Crystal & Space group & System & Method & E$_{vac}$ − E$_{VBM}$ [eV] \\
\hline
La1 Sb1 Te1 & No. 129 & (100) face, 4.4 Å thick & GGA-PBE & 4.9 \\